Simulation summary

Task: estimate the DD-PBE0 on HSE06 geometries result for Nb on Hf's site next to S on O's site in monoclinic HfO2 (P21/c) (charge -1, spin 1, on the O site with 3 Hf at a mean 2.08 Å, about C1 symmetry, nucleus: O with 2 Hf at 2.02 to 2.05 Å and 1 Nb at 2.16 Å, 2.16 Å from the atom with the most spin).
Answer: isotropic ¹⁷O HFCC 1.86 MHz, axial component of the ¹⁷O hyperfine tensor, (A∥ − A_iso)/2 -1.49 MHz and site spin magnetisation (Voronoi-cell integration) 0.059 electrons

Q: What does DD-PBE0 on HSE06 geometries give for the Zn-Zn pair (ZnAl–ZnAl) in alpha-aluminium oxide (charge +1, spin 3/2, about C1 symmetry, nucleus: O with 3 Al at 1.88 to 2.01 Å and 1 Zn at 2.08 Å, 2.78 Å from the atom with the most spin) (remark: the ground state is unsure)?
A: The isotropic ¹⁷O HFCC is -13.7 MHz, the axial component of the ¹⁷O hyperfine tensor, (A∥ − A_iso)/2 is -19.8 MHz, the ¹⁷O quadrupolar coupling constant C_Q is -6.31 MHz and the site spin magnetisation (Voronoi-cell integration) is 0.358 electrons.